First-principles data

DFT-LDA predicts that CaLaGa4 (F-43m, no. 216) has an E_f of -0.54 eV per atom.

AM05 predicts that AuAg2InSn4 (P-3m1) has a N(E) within ~0.2 eV of EF of 0.468 states/eV per atom.